## TaNb3Al12 [P2/m, no. 10], Ga(Al) defect (site 1 of 6), site fraction 1/24
r2SCAN results
unit-cell parameter a: 5.069 Å
b-axis lattice constant: 5.420 Å
c: 9.189 Å
average distance from the impurity site to the 12 nearest atoms: 2.821 Å
ΔV/V (per-atom volumes): 0.008 %

## Mn3Pt [Pm-3m, no. 221], (111) surface, 8.3 Å thick film
PBEsol+DMFT results
maximum dynamically screened moment of a d shell in the paramagnetic state: 2.533 μB
maximum equal-time d-shell moment: 3.063 μB

## Hf6InSb [Pm-3], Sn substituting for Sb, 1 in 4
r2SCAN results
unit-cell parameter a: 5.561 Å
average distance from the impurity site to the 12 nearest atoms: 3.121 Å
ΔV/V (per-atom volumes): 0.132 %

## Ti5NbSb2 [P-4m2, no. 115]
PET-MAD-S 1.6 (machine-learned potential) results
volume per atom: 17.7 Å³/atom